Calculated properties

Within DFT-r2SCAN, TbCuGe in P63mc is found to have a volume of 19.1 Å³ per atom.
the YSc3O6(111) surface in Ia-3 was studied in DFT-r2SCAN, where its semilocal electron affinity equals 2.26 eV and its semilocal ionisation energy equals 6.43 eV.
Pb2MgO3 in Pnma was studied in DFT-r2SCAN, where its volume equals 17.1 Å³ per atom.
CuTlAs in P4/nmm was studied in r2SCAN+rVV10, where its density equals 8.92 g/cm³, its energy above competing phases equals 11 meV/atom, its cohesive energy equals 3.20 eV/atom and its states at Fermi level equals 0.38 per eV per atom.
Within DFT-r2SCAN, HfZrAs in Pnma is found to have a volume of 19.5 Å³ per atom.
A neutral O vacancy defect (VO) in double perovskite Ba2CoMoO6 was studied in DFT-r2SCAN, where its change of the net moment by a vacancy equals 0.00 μB.
Within DFT-HSE06, Zn2SnO4 in P4122 is found to have a calculated least direct gap of 3.26 eV.
Ga2V3O8 in P63mc was studied in DFT-r2SCAN, where its energy of formation equals -2.44 eV per atom.
chalcopyrite MgGeAs2 was studied in r2SCAN+rVV10, where its bulk modulus equals 61 GPa.
Within DFT-r2SCAN, Co24Pt5 in I-43m (species: B) is found to have an energy given off on taking up solid B of 0.57 eV per B atom and a mass that the first step takes up as B of 4.1 %.
Within DFT-r2SCAN, Rh2VSn in I4/mmm is found to have an energy of the cheapest swap of two unlike atoms of 1.24 eV.
Within DFT-r2SCAN, the ScAsTe(210) surface in Pnma is found to have a surface energy of 0.68 J/m².